First-principles data

Task: estimate the HSE06 result for ordered InP0.25Sb0.75 (space group R3m, #160) (-1.5% (0001) biaxial strain).
Answer: DOS within ~0.2 eV of EF 0.027 states/eV per atom, strain energy per atom 4.754 meV per atom and ⟨σ∥⟩ (tension positive) -1.585 GPa

Task: estimate the PET-OMAD-S+D3(BJ) (machine-learned potential) result for ZrTiSnS6 (space group P3m1, #156) (ε_[11-20] = +1%, uniaxial).
Answer: lowest optical phonon frequency at Γ (imaginary shown as negative) 34.18 1/cm

Task: estimate the r²SCAN result for CsSrScI6 (space group P312, #149).
Answer: E_form -1.85 eV atom⁻¹

Task: estimate the PBEsol result for HfNb2C2N (space group P3m1, #156).
Answer: E_form -1.02 eV atom⁻¹

Task: estimate the MS2 result for NbCu (space group P4/mmm, #123).
Answer: E_form 0.06 eV atom⁻¹

Q: What does PET-OMAD-S (machine-learned potential) give for TiPdAu (space group I4mm, #107)?
A: The lowest optical phonon frequency at Γ (imaginary shown as negative) is 136.7 1/cm.

Q: What does r²SCAN give for BaNi3Ga2 (space group P6/mmm)?
A: The V/N is 16.5 A^3/atom.

Q: What does r2SCAN+D3(BJ) give for ZnCdAl2Cl8 (space group P1, #1)?
A: The V/N is 26.2 A^3/atom.